{"compound": "Sr2RuAlO6", "space_group": "Fm-3m", "system": "+1% biaxial strain in the (001) plane", "method": "HSE12s", "remark": "not the ground state", "theoretical VBM–CBM gap [eV]": 2.33}
{"compound": "Nb2CrZn", "space_group": "P4/mmm", "method": "HSE06", "theoretical VBM–CBM gap [eV]": 0.00}
{"compound": "CsK3Au2BiSb", "space_group": "Pm", "method": "HSE06", "theoretical VBM–CBM gap [eV]": 1.20}
{"compound": "Rb4I3BrF4", "space_group": "Amm2", "system": "+1.5% uniaxial strain along [001]", "method": "HSE06", "theoretical VBM–CBM gap [eV]": 2.54}
{"compound": "Ni2Ga2Sn", "space_group": "P-3m1", "system": "-4.5% biaxial strain in the (0001) plane, other dimensions held", "method": "HSE03", "theoretical VBM–CBM gap [eV]": 0.00}
{"compound": "Pt3Al", "space_group": "Pm-3m", "system": "-0.8% biaxial strain in the (110) plane", "method": "r2SCAN+SOC", "theoretical VBM–CBM gap [eV]": 0.00}
{"compound": "RbTlPdF3Br", "space_group": "Pm", "method": "HSE06", "theoretical VBM–CBM gap [eV]": 2.93}
{"compound": "aluminium monotelluride", "space_group": "R-3m", "system": "-1.5% biaxial strain in the (0001) plane", "method": "rev-vdW-DF2", "theoretical VBM–CBM gap [eV]": 0.97}
{"compound": "rhombohedral antimony tritelluride", "space_group": "R-3m", "system": "+2.4% shear strain between [1-100] and [11-20]", "experiment": "unstrained Sb2Te3 (R-3m): band gap = 0.3 eV (300 K)", "method": "LDA", "remark": "doubtful: the gap is so narrow that the bands may be crossed or inverted", "theoretical VBM–CBM gap [eV]": 0.07}
{"compound": "PdCu3", "space_group": "Cmcm", "experiment": "PdCu3 (Fm-3m): band gap = 0 eV (a metal, no gap)", "method": "AM05", "theoretical VBM–CBM gap [eV]": 0.00}
{"compound": "PbGe3Si2N8", "space_group": "R3m", "method": "HSE06", "theoretical VBM–CBM gap [eV]": 2.99}
{"compound": "tungsten dinitride", "space_group": "P6_422", "method": "PBEsol", "theoretical VBM–CBM gap [eV]": 0.86}
{"compound": "CaAuZn2Si", "space_group": "I4mm", "system": "-3.6% uniaxial strain along [100], other dimensions held", "method": "r2SCAN+SOC", "theoretical VBM–CBM gap [eV]": 0.00}
{"compound": "AlB3P4", "space_group": "Cm", "system": "+0.8% biaxial strain in the (010) plane", "method": "M06-SX", "theoretical VBM–CBM gap [eV]": 1.09}
{"compound": "Hf2Ti2As", "space_group": "P-3m1", "method": "HSEsol", "theoretical VBM–CBM gap [eV]": 0.00}
{"compound": "MgIrZn2", "space_group": "I-4m2", "method": "HSE06", "theoretical VBM–CBM gap [eV]": 0.00}